When Fe3In (space group P63/mmc) (120° magnetically ordered state) is calculated with PBEsol, the average nearest-neighbor distance ⟨d_NN⟩ is 2.485 Å.